According to PET-MAD corrected by r2SCAN, by classical dynamics, wurtzite-stannite Cu2ZnGeS4 (Pmn21) (remark: an upper limit) has a log tracer diffusion coefficient of Cu (or its upper limit) at 600 K in the perfect crystal of -8.36 log₁₀ of cm²/s and a log10 of Cu's ionic conductivity (or its upper limit) at 600 K in the perfect crystal, in dynamics under a potential corrected by DFT of -3.74 S/cm. According to PET-MAD corrected by r2SCAN, by classical dynamics, ZrCu₂GeS₄ (Pm) (element: Cu, temperature: 600, vacancies: 0) (remark: an upper limit) has a log tracer diffusion coefficient of Cu (or its upper limit) at 600 K in the perfect crystal of -7.05 log₁₀ of cm²/s and a log10 of Cu's ionic conductivity (or its upper limit) at 600 K in the perfect crystal, in dynamics under a potential corrected by DFT of -2.25 S/cm.